vdW-DF-C09 run on γ-Ge3N4 (space group Fd-3m) finished: CBM effective mass = 0.40 m₀
DFT-LDA run on GaS (space group P-6m2, No. 187) finished: CBM effective mass = 0.45 m₀